DFT results

## NbPt₅Pd₂ (space group No. 139)
r2SCAN-L results
electronic density of states near the Fermi level (within about 0.4 eV): 0.884 states/eV per atom

## HfNiAl5 (space group P4/mmm), neutral Ni interstitial, 28-atom cell
HSE06 hybrid DFT results
electronic density of states near the Fermi level (within about 0.4 eV): 0.295 states/eV per atom

## CuSbSnS4 (space group Imma), P substituting for Sb, 1 in 4
DFT-LDA results
electronic density of states near the Fermi level (within about 0.4 eV): 0.231 states/eV per atom

## In3GaPSb3 (space group R3m), Te substituting for P, 1 in 4
r2SCAN+SOC results
electronic density of states near the Fermi level (within about 0.4 eV): 0.134 states/eV per atom

## purple plague (AuAl₂), cadmium incorporated on the aluminum sublattice, 1 in 16
DFT (PBEsol) results
electronic density of states near the Fermi level (within about 0.4 eV): 0.300 states/eV per atom

## Hf₂TaNb₃N₆ (space group No. 156), neutral vacancy on the nitrogen sublattice (site 3 of 6), 48-atom cell
r2SCAN+SOC results
electronic density of states near the Fermi level (within about 0.4 eV): 0.272 states/eV per atom

## Ca4HfNb3N8 (space group R-3m), neutral N vacancy (next to 3 Ca and 3 Nb), 32-atom cell
DFT (PBEsol) results
electronic density of states near the Fermi level (within about 0.4 eV): 0.315 states/eV per atom

## AuInSn (space group No. 8), cadmium incorporated on the indium sublattice (site 2 of 4), 1 in 12
DFT (PBEsol) results
electronic density of states near the Fermi level (within about 0.4 eV): 0.376 states/eV per atom

## Sc₂ZnAl₃ (space group No. 166)
LDA (VWN) results
electronic density of states near the Fermi level (within about 0.4 eV): 0.698 states/eV per atom

## Ca3Pd2 (space group R-3)
BEEF-vdW results
electronic density of states near the Fermi level (within about 0.4 eV): 0.442 states/eV per atom

## BaCo₂Ga₉ (space group No. 191), neutral vacancy on the gallium sublattice (10-fold site), 24-atom cell
DFT (PBEsol) results
electronic density of states near the Fermi level (within about 0.4 eV): 0.358 states/eV per atom

## CePt2 (space group Fd-3m)
HSE06 hybrid DFT results
electronic density of states near the Fermi level (within about 0.4 eV): 1.371 states/eV per atom
max. atomic spin moment ms: 0.003 μ_B

## Sc₈N₅ (space group No. 166), neutral vacancy on the scandium sublattice (site 1 of 4), 52-atom cell
DFT (PBEsol) results
electronic density of states near the Fermi level (within about 0.4 eV): 0.489 states/eV per atom

## GdCuCd (space group No. 157), platinum incorporated on the copper sublattice (6-fold site), 1 in 9
r2SCAN meta-GGA results
electronic density of states near the Fermi level (within about 0.4 eV): 0.670 states/eV per atom
spin polarisation near the Fermi level: 11.08 %
net μ_spin per cell: 70.16 μ_B
max. atomic spin moment ms: 7.307 μ_B

## Rh4Ni (space group I4/mmm), neutral C interstitial, 25-atom cell
r2SCAN+rVV10 results
electronic density of states near the Fermi level (within about 0.4 eV): 1.292 states/eV per atom

## YRh4Ga2Al (space group R-3m)
DFT (PBEsol) results
electronic density of states near the Fermi level (within about 0.4 eV): 0.292 states/eV per atom

## ScTiN (space group No. 62)
r2SCAN+rVV10 results
electronic density of states near the Fermi level (within about 0.4 eV): 0.719 states/eV per atom

## WGe2 (space group I4/mmm), Si substituting for Ge, 1 in 18
r2SCAN meta-GGA results
electronic density of states near the Fermi level (within about 0.4 eV): 0.216 states/eV per atom

## SrCa₂LaNi (space group No. 123), neutral vacancy on the nickel sublattice, 30-atom cell
DFT (PBEsol) results
electronic density of states near the Fermi level (within about 0.4 eV): 1.004 states/eV per atom

## MoGaO₄ (space group No. 109), neutral gallium antisite on the molybdenum site, 36-atom cell
DFT (PBEsol) results
remark: doubtful: the moment doesn't fit the electron count, so bands are partly filled on this k-mesh
electronic density of states near the Fermi level (within about 0.4 eV): 0.312 states/eV per atom
spin polarisation near the Fermi level: 19.38 %
net μ_spin per cell: 1.552 μ_B
max. atomic spin moment ms: 0.355 μ_B

## Au₇AgGa₂Sb₂ (space group No. 139)
HSE12s results
electronic density of states near the Fermi level (within about 0.4 eV): 0.341 states/eV per atom

## LaAg8Te6 (space group R-3), Au substituting for Ag (7-fold site), 1 in 16
DFT (PBEsol) results
electronic density of states near the Fermi level (within about 0.4 eV): 0.355 states/eV per atom

## Pd₃In₇ (space group No. 229), sodium incorporated on the indium sublattice (7-fold site), 1 in 28
r2SCAN+D3(BJ) results
remark: doubtful
electronic density of states near the Fermi level (within about 0.4 eV): 0.247 states/eV per atom

## ZrCoPt₂ (space group No. 123), iridium incorporated on the platinum sublattice, 1 in 16
SOGGA results
electronic density of states near the Fermi level (within about 0.4 eV): 0.657 states/eV per atom
spin polarisation near the Fermi level: -57.59 %
net μ_spin per cell: 7.31 μ_B
max. atomic spin moment ms: 0.986 μ_B

## Ti₂CrIr (space group No. 225), vanadium incorporated on the chromium sublattice, 12.5% V
HLE17 results
remark: doubtful
electronic density of states near the Fermi level (within about 0.4 eV): 0.839 states/eV per atom
spin polarisation near the Fermi level: -48.99 %
net μ_spin per cell: 9.409 μ_B
max. atomic spin moment ms: 3.398 μ_B

## A15 Nb3Ge (space group Pm-3n)
r2SCAN meta-GGA results
electronic density of states near the Fermi level (within about 0.4 eV): 1.033 states/eV per atom

## Sr7In3O2 (space group P2/m), neutral In vacancy (next to 12 Sr), 24-atom cell
DFT (PBEsol) results
electronic density of states near the Fermi level (within about 0.4 eV): 0.400 states/eV per atom

## Zr₅CSb₃ (space group No. 193), titanium incorporated on the zirconium sublattice (17-fold site), 1 in 20
r2SCAN meta-GGA results
electronic density of states near the Fermi level (within about 0.4 eV): 0.524 states/eV per atom

## Ti₂Pt₉In (space group No. 123), vanadium incorporated on the titanium sublattice, 1 in 4
r2SCAN meta-GGA results
electronic density of states near the Fermi level (within about 0.4 eV): 0.489 states/eV per atom
spin polarisation near the Fermi level: 20.43 %
max. atomic spin moment ms: 1.363 μ_B

## La3N2S (space group P-3m1), neutral S vacancy, 24-atom cell
r2SCAN meta-GGA results
electronic density of states near the Fermi level (within about 0.4 eV): 0.379 states/eV per atom

## Ba3FeN3 (space group P63/m), C substituting for N, 1 in 12
r2SCAN meta-GGA results
electronic density of states near the Fermi level (within about 0.4 eV): 0.182 states/eV per atom
spin polarisation near the Fermi level: -17.07 %
net μ_spin per cell: 0.982 μ_B
max. atomic spin moment ms: 1.694 μ_B

## La₆Bi₂AsTe₃ (space group No. 2)
TM results
electronic density of states near the Fermi level (within about 0.4 eV): 0.452 states/eV per atom